| formula | symmetry | case | method | remark | quantum efficiency at a wavelength of 193 nm [%] | efficiency-bandwidth product [GHz] |
|---|---|---|---|---|---|---|
| alpha-Al₂O₃ | R-3c | wavelength: 193, thickness: 2000, diameter: 80, bias: 5, gap: HSE06, bands: semilocal, hole mobility: 3 | a photodiode's simulation (drift-diffusion from r²SCAN and HSE06, with an input set by hand) | with an input set by hand | 0.00 | 0.00 |